Simulation summary

RbLi2InBr4Cl2 (space group P-1) / DFT-LDA (remark: doubtful: it includes the strain energy of another functional's geometry) / energy of mixing from RbLi2InCl6 and RbLi2InBr6 in the R-3 structure -0.344 meV/atom